Zn₂GaSbN₄ (P3̄m1) by r2SCAN+rVV10 → formation enthalpy 0.00 eV/atom
Li₃CaLuSiN₄ (P2₁/m) by r2SCAN meta-GGA → magnetic moment 0.00 μ_B/atom
InBO₃ (Cmcm) by r2SCAN+rVV10 → calculated density 5.31 g/cm^3, energy of cohesion 5.78 eV/atom
Be₃ZnGa₄As₄Te₄ (P222₁), (110) surface by r2SCAN meta-GGA → E_vac − E_VBM 5.25 eV